Simulation summary

## monoclinic gallium oxide, Cl–Ca defect pair (Cl(O)–Ca(Ga)), in its lowest form at each charge
HSE results
remark: not checked against measurements
relaxation volume at charge +2, Fermi level at the top of the valence band: 20.1 Å^3
relaxation volume of the defect with charge +2, electron chemical potential at the CBM: 35.0 Å^3

## zinc oxide, Li–Li defect pair (Li(Zn)–Li(Zn)), in its lowest form at each charge
HSE results
remark: the pair may not be bound; not checked against measurements
relaxation volume at charge -2, Fermi level at the top of the valence band: -5.7 Å^3
relaxation volume of the defect with charge -2, electron chemical potential at the CBM: -10.9 Å^3
change in formation energy per unit tensile biaxial strain in the (001) plane for charge state -2 with the Fermi level at the valence band maximum: 66 meV/%
strain sensitivity of the defect formation energy under [100] uniaxial tensile stress, signed minimum over orientations (q = -2, Fermi level at VBM): 17 meV/%
max. dE_f/dε over orientations (uniaxial stress ∥ [100], tensile ε > 0, q = -2, E_F = E_VBM): 19 meV/%

## IrSi (Pnma), S trapped at a vacancy of Si, S next to 6 Ir and 2 Si
r²SCAN results
remark: rough, from a coarse k-mesh
defect relaxation volume: 1.8 Å^3

## alpha-quartz SiO2 (P3221), Ga on Si's site next to interstitial K, in its lowest form at each charge
DD-r²SCAN results
remark: depends on the cell's size; not checked against measurements
relaxation volume in charge state 0: 47.6 Å^3
slope of the defect formation energy versus biaxial strain in the (001) plane (tensile positive) for charge state 0: -224 meV/%
strain derivative of the defect formation energy for uniaxial stress along [100] (tensile strain positive), charge state 0, minimum over defect orientations: -138 meV/%
strain derivative of the defect formation energy for uniaxial stress along [100] (tensile strain positive), charge state 0, maximum over defect orientations: -63 meV/%

## monoclinic zirconia (#14), Nb–Ge defect pair (Nb(Zr)–Ge(Zr)), in its lowest form at each charge
HSE results
remark: not checked against measurements
relaxation volume at charge -1, Fermi level at the top of the valence band: 3.9 Å^3
relaxation volume of the defect with charge -1, electron chemical potential at the CBM: 4.4 Å^3
change in formation energy per unit tensile biaxial strain in the (001) plane for charge state -1 with the Fermi level at the valence band maximum: -48 meV/%
∂E_form/∂ε for [100] uniaxial loading with free lateral relaxation, tensile strain positive, charge -1, Fermi energy at the VBM: -51 meV/%

## hafnon (hafnium silicate), Be interstitial (Be(i)), in the lowest form on its migration path
r²SCAN results
remark: not checked against measurements
relaxation volume at charge +2, Fermi level at the top of the valence band: 3.9 Å^3
relaxation volume of the defect with charge +2, electron chemical potential at the CBM: 11.9 Å^3

## corundum (alumina), Cu–Zn defect pair (Cu(i)–Zn(Al)), in its lowest form at each charge
HSE results
remark: not checked against measurements
relaxation volume in charge state 0: 16.0 Å^3
slope of the defect formation energy versus biaxial strain in the (001) plane (tensile positive) for charge state 0: -371 meV/%
strain coefficient of the formation energy for uniaxial stress along [100], tension positive, charge state q = 0: -130 meV/%

## rutile tin dioxide, substitutional Fe on the Sn site (Fe(Sn)), in its lowest form at each charge
r²SCAN results
remark: not checked against measurements
relaxation volume in charge state 0: -5.6 Å^3

## wurtzite GaN (P63mc), Mn on Ga's site next to S on N's site, in its lowest form at each charge
DD-r²SCAN results
remark: not checked against measurements
relaxation volume in charge state 0: 15.5 Å^3
slope of the defect formation energy versus biaxial strain in the (001) plane (tensile positive) for charge state 0: -294 meV/%
strain derivative of the defect formation energy for uniaxial stress along [100] (tensile strain positive), charge state 0, minimum over defect orientations: -115 meV/%
strain derivative of the defect formation energy for uniaxial stress along [100] (tensile strain positive), charge state 0, maximum over defect orientations: -91 meV/%

## rutile germanium dioxide (#136), Si–Al defect pair (Si(Ge)–Al(Ge)), in its lowest form at each charge
r²SCAN results
remark: not checked against measurements
relaxation volume at charge -1, Fermi level at the top of the valence band: -4.9 Å^3
relaxation volume of the defect with charge -1, electron chemical potential at the CBM: -13.1 Å^3
change in formation energy per unit tensile biaxial strain in the (001) plane for charge state -1 with the Fermi level at the valence band maximum: 68 meV/%
∂E_form/∂ε for [100] uniaxial loading with free lateral relaxation, tensile strain positive, charge -1, Fermi energy at the VBM: 18 meV/%

## cubic Y2O3 (Ia-3), Al on Y's site next to Hf on Y's site, in its lowest form at each charge
DD-r²SCAN results
remark: not checked against measurements
relaxation volume at charge -1, Fermi level at the top of the valence band: -1.2 Å^3
relaxation volume of the defect with charge -1, electron chemical potential at the CBM: -5.8 Å^3
lowest (most negative or least positive) strain derivative of the formation energy among defect orientations, (001) biaxial tension, charge state -1, Fermi level at the valence band maximum: -38 meV/%
maximum dE_f/dε over defect orientations for biaxial tensile strain in the (001) plane, q = -1, E_F at the VBM: 63 meV/%
strain sensitivity of the defect formation energy under [110] uniaxial tensile stress, signed minimum over orientations (q = -1, Fermi level at VBM): -43 meV/%
max. dE_f/dε over orientations (uniaxial stress ∥ [110], tensile ε > 0, q = -1, E_F = E_VBM): 80 meV/%

## monoclinic hafnium oxide, Sn–C defect pair (Sn(Hf)–C(O)), in its lowest form at each charge
DD-r²SCAN results
remark: not checked against measurements
relaxation volume at charge -2, Fermi level at the top of the valence band: 12.6 Å^3
relaxation volume of the defect with charge -2, electron chemical potential at the CBM: 10.1 Å^3
change in formation energy per unit tensile biaxial strain in the (001) plane for charge state -2 with the Fermi level at the valence band maximum: -132 meV/%
∂E_form/∂ε for [100] uniaxial loading with free lateral relaxation, tensile strain positive, charge -2, Fermi energy at the VBM: -166 meV/%

## 4H-silicon carbide, Ga–C defect pair (Ga(Si)–C(Si)), in its lowest form at each charge
DD-r²SCAN results
remark: not checked against measurements
relaxation volume at charge -1, Fermi level at the top of the valence band: -5.4 Å^3
relaxation volume of the defect with charge -1, electron chemical potential at the CBM: -5.9 Å^3
change in formation energy per unit tensile biaxial strain in the (001) plane for charge state -1 with the Fermi level at the valence band maximum: 187 meV/%
strain sensitivity of the defect formation energy under [100] uniaxial tensile stress, signed minimum over orientations (q = -1, Fermi level at VBM): 71 meV/%
max. dE_f/dε over orientations (uniaxial stress ∥ [100], tensile ε > 0, q = -1, E_F = E_VBM): 76 meV/%

## zinc-blende GaP (F-43m), interstitial Co, in the lowest form on its migration path
GGA-PBEsol results
remark: a rival form or path lies close; not checked against measurements
relaxation volume at charge +1, Fermi level at the top of the valence band: 4.1 Å^3
relaxation volume of the defect with charge +1, electron chemical potential at the CBM: 0.8 Å^3

## diamond-cubic Ge (Fd-3m), Bi on Ge's site next to a vacancy of Ge, in its lowest form at each charge
DD-r²SCAN results
remark: the spin is unsure
relaxation volume at charge -1, Fermi level at the top of the valence band: -4.0 Å^3
relaxation volume of the defect with charge -1, electron chemical potential at the CBM: -11.7 Å^3
change in formation energy per unit tensile biaxial strain in the (001) plane for charge state -1 with the Fermi level at the valence band maximum: 24 meV/%
strain sensitivity of the defect formation energy under [110] uniaxial tensile stress, signed minimum over orientations (q = -1, Fermi level at VBM): 5 meV/%
max. dE_f/dε over orientations (uniaxial stress ∥ [110], tensile ε > 0, q = -1, E_F = E_VBM): 18 meV/%

## CuAu-type In0.5Ga0.5As, vacancy–S defect pair (V(In)–S(As)), an ordered alloy, in its lowest form at each charge
DD-r²SCAN results
remark: not checked against measurements
relaxation volume at charge -1, Fermi level at the top of the valence band: -27.7 Å^3
relaxation volume of the defect with charge -1, electron chemical potential at the CBM: -43.7 Å^3
change in formation energy per unit tensile biaxial strain in the (001) plane for charge state -1 with the Fermi level at the valence band maximum: 229 meV/%
minimum strain derivative of the defect formation energy over orientations, uniaxial tension along [100] of the tetragonal cell, charge state -1, Fermi level at the VBM: 68 meV/%
maximum strain derivative of the defect formation energy over orientations, uniaxial tension along [100] of the tetragonal cell, charge state -1, Fermi level at the VBM: 158 meV/%

## Ag (Fm-3m), N trapped at a vacancy, N next to 5 Ag
r²SCAN results
remark: rough, from a coarse k-mesh
defect relaxation volume: 0.1 Å^3

## silicon, Sb–Au defect pair (Sb(Si)–Au(Si)), in its lowest form at each charge
r²SCAN results
remark: the spin is unsure
relaxation volume at charge +1, Fermi level at the top of the valence band: 15.1 Å^3
relaxation volume of the defect with charge +1, electron chemical potential at the CBM: 12.3 Å^3
lowest (most negative or least positive) strain derivative of the formation energy among defect orientations, (001) biaxial tension, charge state +1, Fermi level at the valence band maximum: -134 meV/%
maximum dE_f/dε over defect orientations for biaxial tensile strain in the (001) plane, q = +1, E_F at the VBM: -80 meV/%
strain sensitivity of the defect formation energy under [110] uniaxial tensile stress, signed minimum over orientations (q = +1, Fermi level at VBM): -97 meV/%
max. dE_f/dε over orientations (uniaxial stress ∥ [110], tensile ε > 0, q = +1, E_F = E_VBM): 8 meV/%

## AuAl (P21/m), O at a vacancy of Au near Au on Al's site, replacing one 2e Al atom whose nearest neighbor is Au at 2.59 Å, cell with β = 92°
r²SCAN results
Ω_rel (supercell size: 240 sites): -1.4 Å^3
shortest defect–Al distance: 1.80 angstrom
net atomic charge of the O defect atom from Bader analysis: -1.80 e

## aluminum nitride, Ca–C defect pair (Ca(Al)–C(N)), in its lowest form at each charge
DD-r²SCAN results
remark: not checked against measurements
relaxation volume in charge state 0: 14.7 Å^3
slope of the defect formation energy versus biaxial strain in the (001) plane (tensile positive) for charge state 0: -335 meV/%
strain derivative of the defect formation energy for uniaxial stress along [100] (tensile strain positive), charge state 0, minimum over defect orientations: -152 meV/%
strain derivative of the defect formation energy for uniaxial stress along [100] (tensile strain positive), charge state 0, maximum over defect orientations: -103 meV/%

## niobium, substitutional Fe dopant (Fe(Nb))
r²SCAN results
remark: the same calculation in PBEsol missed its lab check
defect relaxation volume: -6.8 Å^3
slope of the defect formation energy versus biaxial strain in the (110) plane (tensile positive): 34 meV/%
formation energy change per unit tensile strain under [100] uniaxial stress: 22 meV/%

## gallium arsenide, Rh interstitial (Rh(i)), in its lowest form at each charge
HSE results
relaxation volume at charge -1, Fermi level at the top of the valence band: 10.7 Å^3
relaxation volume of the defect with charge -1, electron chemical potential at the CBM: -8.1 Å^3
change in formation energy per unit tensile biaxial strain in the (001) plane for charge state -1 with the Fermi level at the valence band maximum: -55 meV/%
strain sensitivity of the defect formation energy under [110] uniaxial tensile stress, signed minimum over orientations (q = -1, Fermi level at VBM): -30 meV/%
max. dE_f/dε over orientations (uniaxial stress ∥ [110], tensile ε > 0, q = -1, E_F = E_VBM): -24 meV/%

## bixbyite In2O3 (Ia-3), Hf on In's site next to Mg on In's site, in its lowest form at each charge
HSEsol results
remark: not checked against measurements
relaxation volume in charge state 0: -5.5 Å^3
min. slope of formation energy vs. (001) biaxial tensile strain across orientational variants of the defect, charge 0: 57 meV/%
biaxial strain coefficient of the defect formation energy ((001) plane, tensile positive), highest value over all orientations, charge state 0: 67 meV/%
strain derivative of the defect formation energy for uniaxial stress along [110] (tensile strain positive), charge state 0, minimum over defect orientations: 15 meV/%
strain derivative of the defect formation energy for uniaxial stress along [110] (tensile strain positive), charge state 0, maximum over defect orientations: 27 meV/%

## dimolybdenum carbide (#60), F interstitial (F(i)), another low site, F next to 6 Mo and 5 C, 1.87 Å from the nearest ideal Mo site
r²SCAN results
remark: rough, from a coarse k-mesh
defect relaxation volume: 7.8 Å^3